Calculated properties

| Crystal | System | Theory | Remark | Core-level Y 3d5/2 binding-energy shift (relative to the substrate's own line) [eV] | Initial-state part of the Y 3d5/2 shift (relative to the substrate's own line) [eV] | Final-state (screening) part of the Y 3d5/2 shift (relative to the substrate's own line) [eV] |
|---|---|---|---|---|---|---|
| bixbyite-phase Y2O3(111) after hydroxylation, with 3.1 OH/nm² in bridging positions | surface Y atom (bonded to 5 O, and to O of the adsorbate; 1.3 Å below the adsorbate-free surface's top heavy atom) beside the adsorbed product of the step OH* + CF3COOH → O2CCF3* + H2O, coverage = 0.52/nm2 | r2SCAN ΔSCF on r2SCAN+rVV10 geometries | its lab check passed, but had no case like this; the product may have lower forms; less sure for a transition metal in a compound | 0.21 | 0.13 | 0.08 |